* YTe2I2, sheet: r²SCAN wavenumber of the lowest-lying optical phonon at the Brillouin zone centre (negative if imaginary) 18.88 cm^-1
* ordered Fe₃Ge₀.₅Si₀.₅ [No. 123]: LDA (remark: doubtful: it includes the strain energy of another functional's geometry) formation energy per atom -0.17 eV per atom
* ScZn2Se3F [P-6m2]: PBEsol average volume per atom 17.2 A^3/atom
* rock-salt CaTe [Fm-3m], -2% uniaxial strain along [001]: PET-MAD-S 1.6 (machine-learned potential) E_strained − E_unstrained 3.663 meV/atom, applied uniaxial stress (σ > 0 for tension) -1.881 GPa
* TaNbMo2S8 [Pm], -3.6% uniaxial strain along [010]: GFN1-xTB (tight binding) average volume per atom 16.1 A^3/atom
* Si₂GeO₆ [No. 21], +0.8% strain applied along the [100] axis: rigid-ion Morse (force field) average volume per atom 14.9 A^3/atom
* YSeH [No. 187], uniaxial [11-20] strain of +2.4%, laterally clamped: PBEsol E_strained − E_unstrained 4.482 meV/atom, applied uniaxial stress (σ > 0 for tension) 4.105 GPa
* MgZn₂S₂Te [No. 44]: PBE average volume per atom 24.2 A^3/atom
* Mg6CdZnO8 [P4/mmm], +1% uniaxial strain along [001]: PBE electron band mass 0.27 m_e
* VNbCN [P3m1], -1.5% biaxial strain in the (11-20) plane: PBE mean density of states in a window of roughly ±0.2 eV centred on E_F 0.529 states/eV per atom, average Fermi velocity 3.536 10⁵ m/s, E_strained − E_unstrained 9.383 meV/atom, ⟨σ_∥⟩ (tension positive) -10.04 GPa
* AlB₃N₂P₂ [No. 156], 0.5 GPa: PBE+D3(BJ) average volume per atom 9.7 A^3/atom
* rutile-type FeF₂: HSE06 calculated band gap 3.57 eV